Calculated properties

With PBEsol ΔSCF on r²SCAN+rVV10 geometries, we obtain for a surface Hf atom (bonded to 5 O and N, and to O of the adsorbate; 1.2 Å below the adsorbate-free surface's top heavy atom) beside intact adsorbed MeOH on aminated m-HfO<sub>2</sub>(001) surface with bridging NH<sub>2</sub> and bridging OH coverages of 3.8 and 3.8 nm⁻², respectively (coverage 0.95 per nm²) (remark: its lab check passed, but had no case like this; the surface is metastable, as it has a lower form; its calibration, in a metal, may not carry over; less sure for a transition metal in a compound) a BE(Hf 4f7/2) relative to E<sub>vac</sub> of the surface prior to adsorption (single-line experimental calibration) of 20.28 eV.